Simulation summary

Q: What does PET-MAD-S 1.6 (machine-learned potential) give for Pb2ClF5 (I4mm, No. 107)?
A: The V/N is 25 Å³ per atom.